First-principles data

compound  symmetry  system  measured  method  result
CuAlSeS  I2_12_12_1, No. 24  Cu-site vacancy (VCu)  -  the study of a defect (r²SCAN+rVV10, against HSE06's band edges)  defect formation energy (DFE) with EF at the center of the band gap, under defect-favoring growth conditions -0.37 eV
(10-11)-oriented Ti2SiN surface  P6_3/mmc, No. 194  -  -  r²SCAN  γ_surf 1.9 J m⁻²
SrScIO6  P312, No. 149  -  -  r²SCAN  cell volume per atom 14 Å^3/atom
marcasite-type copper diselenide  -  -  -  r²SCAN  total magnetic moment per atom 0.0 μ_B/atom
ordered Hf0.8Ti0.2C  I4/m, No. 87  -  -  r²SCAN  D_calc 11.31 g/cm^3; energy above the convex hull of competing phases 34 meV/atom; cohesive energy of the solid 7.85 eV/atom; total density of states (TDOS) at EF 0.12 per eV per atom
Ti4WIr3  I4/mmm, No. 139  -  -  r²SCAN  total magnetic moment per atom 0.0 μ_B/atom
(0001)-oriented aluminum monoselenide surface  R3m, No. 160  -  -  r²SCAN+D4  γ_surf 0.1 J m⁻²
InSbSe  C2/m  -  -  HSE  calculated energy band gap 0.0 eV
TiVP  Pnma  -  -  r²SCAN  ΔHf -1.2 eV/atom
LaNiB3O7  Cmme  -  -  r²SCAN+U  D_calc 5.19 g/cm^3; energy above the convex hull of competing phases -26 meV/atom
Gd2Mo2O7  I4_1/a, No. 88  -  -  HSE06, on the structure from r²SCAN+U, of the electrons alone, at long wavelengths  Δn 0.009; refraction index 2.446
Ni5Zn2Sn  Cmmm, No. 65  spin-orbit: if heavy  -  the Boltzmann equation for a metal (r²SCAN, scaled by Ziman's formula, with PBEsol's spin-orbit correction)  ρph(77 K) from Ziman's formula (r2SCAN, with any SOC correction) 2.01 μΩ·cm
Rb2NiO2  I4/mmm, No. 139  -  -  r²SCAN+U  B0 30 GPa
Ti2TaGe2  P4/mbm  -  -  the bands' velocities (r²SCAN, with PBEsol's spin-orbit correction)  unscreened plasma frequency ωp from the r²SCAN functional 3.32 eV
La2Cu2Sn  P4/mbm  (201) surface  -  r²SCAN  E_vac − EF 3.3 eV
gallium(III) telluride  Cc, No. 9  -  Ga2Te3 (F-43m): band gap = 1.1 eV (298 K)  HSE  calculated smallest valence-to-conduction band separation at the same k-point 1.51 eV; calculated electronic band gap Eg with SOC included 1.14 eV
Pb4Zr3TiO12  Pm  -  PbZr0.75Ti0.25O3 (alloy): static permittivity = 380 (ceramic, doped with 1 mol% Nb2O5)  HSE  static dielectric constant 64
(01-12)-oriented LiNbO3-type FeScO3 surface  -  -  -  r²SCAN+U  γ_surf 1.3 J m⁻²
(110)-oriented cesium silver antimony chloride double perovskite surface  -  -  -  r²SCAN+rVV10  γ_surf 0.3 J m⁻²
Fe2NiB  Pnma  (101) surface  -  r²SCAN  γ_surf 2.4 J m⁻²
Y3Bi2Te  Immm, No. 71  -  -  r²SCAN  total magnetic moment per atom 0.0 μ_B/atom
(001)-oriented MnFe2Ge3 surface  Cmmm, No. 65  -  -  r²SCAN  γ_surf 1.3 J m⁻²
(201)-oriented SrAuGa surface  P2_13, No. 198  -  -  r²SCAN  E_vac − EF 3.3 eV
silver subfluoride (Ag2F)  -  -  -  r²SCAN  B0 96 GPa